| compound | case | functional | remark | concentration of defects at which the phonon thermal conductivity at 300 K falls by 10% [cm^-3] | concentration of defects at which the phonon thermal conductivity at 300 K falls by 50% [cm^-3] |
|---|---|---|---|---|---|
| 3C-SiC | Ni(C) center, neutral | PBEsol (partly with r2SCAN force constants) + T-matrix and Boltzmann transport | the same calculation in r2SCAN missed its lab check; may not be converged in the phonon mesh; from a small supercell, whose images affect the defect strongly; the force constants are rough | 9.3e+17 | 1.8e+19 |